Calculated properties

When MoCl5 adsorbed on a full inhibitor layer of phenylphosphonic acid (bound by PhPO3H2 → PC6H6O3* + ½ H2; 4.5 per nm²) on bare TiN(100) (1.78 nm² cell) is calculated with r2SCAN+rVV10 (remark: not checked against measurements; the adsorbed precursor is ionized, so this holds only at about one per cell), the adsorption energy of the intact molecule, negative when bound is -1.94 eV.
We ran transition-state theory on rev-vdW-DF2//r2SCAN+rVV10 on the reaction Hf(NMe2)4 → Hf(NMe2)3* + NMe2* (Hf(NMe2)4 = tetrakis(dimethylamido)hafnium) at a full inhibitor layer of butanoic acid (bound by nPrCOOH → C4H7O2* + ½ H2; 6.1 per nm²) on clean (111) facet of Cu (supercell area 1.48 nm², p_gas = 10 Pa) (remark: not checked against measurements; a lower path may exist; a structure isn't fully relaxed; from a constrained structure, not a true saddle; the inhibitors move aside, over an unknown barrier; with estimated vibrations) and found that its log10 of the forward rate constant from the adsorbed state (s⁻¹) at 250 °C is -52.2.
We ran transition-state theory on HSE06-D3(BJ)//r2SCAN+rVV10 on H2 adsorbed on amorphous MoO3 with 4.1 OH per nm² (a model of molybdenum's native oxide), carrying the product of Ru(PhEt)(Et-chd) → Ru(PhEt)* + Et-chd (supercell area 1.46 nm², p_gas = 10 Pa) (remark: not checked against measurements; a structure isn't fully relaxed; includes a rearrangement of the surface; its electronic state is in doubt; one patch of a glass that a learned potential made; the precursor's own reaction is doubtful) and found that its log10 of the equilibrium site occupancy (fraction of sites) by the intact molecule at 250 °C, neglecting reactions is -4.5.
When the reaction [C4H9S]* + InMe3 → Me* + [C4H9S]InMe2 (InMe3 = trimethylindium) at a full inhibitor layer of butanethiol (bound by BuSH + OH* → C4H9S* + H2O; 3.3 per nm²), less one molecule per cell, on a-HfO₂ (6.7 OH/nm²) (supercell area 1.19 nm², p_gas = 10 Pa) is calculated with transition-state theory on optB88-vdW//r2SCAN+rVV10 (remark: not checked against measurements; no saddle was found; one patch of a glass that a learned potential made; the products lie above the transition state; with estimated vibrations), the log10 of the net rate per site in s⁻¹ at 150 °C, for this reaction in the absence of competing ones is -15.5, the log10 of the net rate per site in s⁻¹ at 250 °C, for this reaction in the absence of competing ones is -11.5 and the log10 of the net rate per site in s⁻¹ at 350 °C, for this reaction in the absence of competing ones is -8.7.
We ran transition-state theory on optB88-vdW//r2SCAN+rVV10 on the reaction Ir(MeCp)(chd) → Ir(MeCp)* + chd (Ir(MeCp)(chd) = (1,3-cyclohexadiene)(methylcyclopentadienyl)iridium) on a-Si₃N₄ with 4.3 NH₂/nm² and 4.3 NH/nm² (supercell area 1.16 nm², p_gas = 10 Pa) (remark: r2SCAN+rVV10 missed its lab check on sticking probabilities; a higher saddle may lie on the way; a lower path may exist; its edge-sharing tetrahedra may be unusually reactive; one patch of a glass that a learned potential made; the saddle covers only part of the step; the slab has a lower form; with estimated vibrations) and found that its log10 of the forward rate constant from the adsorbed state (s⁻¹) at 250 °C is -15.5.
When the reaction O-H* + MoCl5 → O-MoCl4* + HCl at a full inhibitor layer of (dimethylamino)trimethylsilane (bound by SiMe3(NMe2) + H* → SiC3H9* + C2H7N; 2.5 per nm²) on SiO₂(101) (α-cristobalite, 4.9 single SiOH/nm²) (supercell area 1.63 nm², p_gas = 10 Pa) is calculated with transition-state theory on r2SCAN+rVV10 (remark: not checked against measurements; with estimated vibrations), the log10 of the net rate per site in s⁻¹ at 250 °C, for this reaction in the absence of competing ones is -14.4, the log10 of the net rate per site in s⁻¹ at 400 °C, for this reaction in the absence of competing ones is -11.6 and the log10 of the net rate per site in s⁻¹ at 550 °C, for this reaction in the absence of competing ones is -9.9.
When the reaction RuO4 → RuO3* + O* on W(110) + (2×1)-O(3-fold hollow) at θ = 1/2 (lateral cell area: 1.13 nm²) is calculated with RPBE//r2SCAN+rVV10 (remark: not checked against measurements; other bonds change too), the energy of the adsorbed products relative to the separated reactants is -4.69 eV.
When the reaction O-H* + Hf(NEtMe)4 → O-Hf(NEtMe)3* + HNEtMe (Hf(NEtMe)4 = tetrakis(ethylmethylamido)hafnium) on a-InGaZnO₄ (6.9 OH/nm²) (supercell area 2.33 nm², p_gas = 10 Pa) is calculated with transition-state theory on rev-vdW-DF2//r2SCAN+rVV10 (remark: this method missed its lab check on sticking probabilities; includes a rearrangement of the surface; one patch of a glass that a learned potential made; other bonds change too; the adsorbed molecule has a nearly broken bond; the slab has a lower form), the log10 of the net rate per site in s⁻¹ at 150 °C, for this reaction in the absence of competing ones is 4.1, the log10 of the net rate per site in s⁻¹ at 250 °C, for this reaction in the absence of competing ones is 4.1, the log10 of the net rate per site in s⁻¹ at 350 °C, for this reaction in the absence of competing ones is 4.0 and the log10 of the net rate per site in s⁻¹ at 450 °C, for this reaction in the absence of competing ones is 4.0.
We ran rev-vdW-DF2//r2SCAN+rVV10 on the reaction O-[C3H9Si]* + ZnEt2 → O-ZnEt* + [C3H9Si]Et (ZnEt2 = diethylzinc) at a full inhibitor layer of (dimethylamino)trimethylsilane (bound by SiMe3(NMe2) + H* → SiC3H9* + C2H7N; 2.7 per nm²), less one molecule per cell, on amorphous Al2O3 with 7.2 OH per nm² (1.11 nm² cell) (remark: not checked against measurements; one patch of a glass that a learned potential made; the slab has a lower form) and found that its energy of the transition state with respect to the separated reactants is 1.38 eV, its activation barrier relative to the adsorbed state is 2.34 eV, its energy of the adsorbed products relative to the separated reactants is -0.03 eV and its reaction energy including product desorption, relative to the separated reactants is 0.48 eV.
When the reaction Ru(tmm)(CO)3 → Ru(tmm)(CO)2* + CO* (Ru(tmm)(CO)3 = tricarbonyl(trimethylenemethane)ruthenium) at a full inhibitor layer of 1,3-diisopropylimidazol-2-ylidene (bound by IiPr → C9H15N2* + ½ H2; 1.9 per nm²), less one molecule per cell, on clean (0001) facet of Ru (lateral cell area: 1.57 nm²) is calculated with optB88-vdW//r2SCAN+rVV10 (remark: not checked against measurements), the energy of the adsorbed products relative to the separated reactants is -3.48 eV.
We ran transition-state theory on optB88-vdW//r2SCAN+rVV10 on the reaction C3H9OSi* + H2 → C3H10OSi + H* at a full inhibitor layer of (dimethylamino)trimethylsilane (bound by SiMe3(NMe2) + H* → SiC3H9* + C2H7N; 2.8 per nm²) on wurtzite-structure (B4) CoO(0001) with 5.7 bridging OH per nm², standing in for the native oxide of cobalt (supercell area 1.40 nm², p_gas = 10 Pa) (remark: r2SCAN+rVV10 missed its lab check on layers' densities and losses; this method nearly closes the oxide's gap) and found that its log10 of the net rate per site in s⁻¹ at 150 °C, for this reaction in the absence of competing ones is -10.5, its log10 of the net rate per site in s⁻¹ at 250 °C, for this reaction in the absence of competing ones is -6.9, its log10 of the net rate per site in s⁻¹ at 350 °C, for this reaction in the absence of competing ones is -4.4 and its log10 of the net rate per site in s⁻¹ at 450 °C, for this reaction in the absence of competing ones is -2.7.